Simulation summary

Task: estimate the r2SCAN result for Ca2Mg3Au2Ga (space group Cm).
Answer: R at λ = 450 nm 61 %, R at λ = 550 nm 61 %, R at λ = 633 nm 59 % and R at λ = 650 nm 60 %

Task: estimate the r2SCAN result for SiO2 (space group P-1).
Answer: average Si Bader charge 3.37 e and average O Bader charge -1.68 e